First-principles data

Q: What does WC give for AlIn$_{2}$GaP$_{3}$Sb (Pm) (-0.8% biaxial strain in the (001) plane)?
A: The calculated VBM–CBM gap is 0.42 eV.

Task: estimate the OFR2 result for Cd$_{4}$BeSTe$_{4}$ (R3m).
Answer: calculated VBM–CBM gap 0.66 eV

Q: What does AK13 give for Rb$_{2}$Ag$_{2}$SnSe$_{4}$ (C222)?
A: The calculated VBM–CBM gap is 2.03 eV.

Task: estimate the HSE06 result for SbTeSe3 (P21/m) (at 1.5 GPa).
Answer: calculated VBM–CBM gap 0.00 eV

Q: What does OFR2 give for PtZr2Se3Te2S (Cm) (remark: doubtful: the gap is so narrow that the bands may be crossed or inverted)?
A: The calculated VBM–CBM gap is 0.04 eV.

Task: estimate the BLYP result for Si13C (Imm2) (at 5 GPa).
Answer: calculated VBM–CBM gap 0.00 eV

Task: estimate the HSE06 result for Ag$_{15}$P$_{4}$S$_{16}$Cl$_{3}$ (I$\bar{4}$3d) (-3% biaxial strain in the (110) plane).
Answer: calculated VBM–CBM gap 2.49 eV

Task: estimate the r2SCAN result for Ga$_{2}$InPAs$_{2}$ (P3m1).
Answer: calculated VBM–CBM gap 0.57 eV